Simulation summary

compound  space group  system  method  average volume per atom [Å³ per atom]
CeLaRu4  F-43m  -  PET-OMat-S (machine-learned potential)  18.5
CuLiS  P63/mmc  ε_biax = +2% in the (0001) plane  PBE+D3  14.7